Q: What does r²SCAN with HSE06 band edges give for Te incorporated on the As sublattice (Te_As) in Ta4Co5As5 [I-4] (2c position, (x, y, z) = (0, 0.5, 0.25))?
A: The ε(+1/0) − Ev is 1.83 eV and the Ec − ε(+1/0) is 0.05 eV.

Task: estimate the r²SCAN with HSE06 band edges result for C incorporated on the As sublattice (C_As) in BeZnGe2As4 [I-4] (under the most favorable growth conditions for the defect).
Answer: formation energy E_f of the defect with charge 0 for a Fermi level at the top of the valence band 2.61 eV and formation energy E_f of the defect with charge -1 for a Fermi level at the top of the valence band 2.63 eV

Q: What does HSE06 hybrid DFT give for a H interstitial defect (H_i) in Sr2V2O7 [C2/m]?
A: The ε(+1/0) − Ev is 3.11 eV and the Ec − ε(+1/0) is 1.78 eV.

Task: estimate the r²SCAN+rVV10 result for a (011)-oriented Tl3PS4 surface [Pnma] (top layer S, then S).
Answer: mean tensile surface stress (τ11 + τ22)/2 0.5 N/m

Task: estimate the r²SCAN with HSE06 band edges result for Mg incorporated on the Y sublattice (Mg_Y) in YAB (YAl3(BO3)4) (remark: further charges may be stable).
Answer: ZPL of the conduction-band-to-defect transition (initial charge state 0) 6.03 eV, relaxation energy E_rel (electron capture, initial charge 0) 1.34 eV, average phonon energy ⟨ħω⟩ for electron trapping at a defect of charge 0 101 meV, lower bound on the electron–phonon coupling strength (Huang–Rhys S) for electron capture at defect charge 0 13.2, classical activation energy for non-radiative electron capture by a centre of charge 0 4.12 eV and photoluminescence peak energy for radiative recombination of a conduction-band electron with the defect in charge state 0 4.70 eV

Task: estimate the r2SCAN meta-GGA result for the Al–Li complex (Al_Si–Li_i) in α-quartz SiO2 [P3221].
Answer: ε(+1/0) − Ev -0.12 eV

Task: estimate the r²SCAN+rVV10 with HSE06 band edges result for C incorporated on the As sublattice (C_As) in ordered MgSn0.5Si0.5As2 [I-4] (remark: further charges may be stable).
Answer: ε(0/-1) − Ev 0.18 eV and Ec − ε(0/-1) 1.71 eV

Task: estimate the r2SCAN meta-GGA result for a (1-11)-oriented Zr3(AsO4)4(O2)2 surface [P-1] (top layer O, then 2 O (out of 3 O), O (out of 3 O) and As, from the bulk band edges).
Answer: valence band maximum below the vacuum level 8.44 eV